Crystal	Case	Method	Remark	log10 of the ratio of the uptake rate on Ru(0001) to that on SiO2 at 150 °C	log10 of the ratio of the uptake rate on Ru(0001) to that on SiO2 at 250 °C
bare Ru(0001) versus amorphous SiO2 with 4.1 OH per nm²	initial uptake of (2,4-dimethylpentadienyl)(ethylcyclopentadienyl)ruthenium after the inhibitor (dimethylamino)trimethylsilane (100 Pa; a full layer wherever it stays), precursor at 10 Pa	transition-state theory on rev-vdW-DF2//r2SCAN+rVV10 (no better than guessing on published processes)	this method missed its lab check on sticking probabilities; first steps on ideal surfaces, not a film's selectivity; one patch of a glass that a learned potential made; the slab has a lower form; this approach missed its lab check on selectivity; uptake on Ru(0001) may be too high; uptake on SiO2 is rough	22.3	18.2